F-containing a-HfO₂ after O → 2 F exchange at 5.0 O/nm² (rearranged structure), reaction O(surface) + 2 HF(g) → 2 F(surface) + H2O(g), periodic surface cell, 1.20 nm² in area; (RPA+rSE)@PBEsol//r2SCAN+rVV10 (remark: not checked against measurements; a rebuilt layer, which a real surface needn't reach; one patch of a glass that a learned potential made; rSE may overbind here); mean reaction energy (from zero up to this coverage): -1.55 eV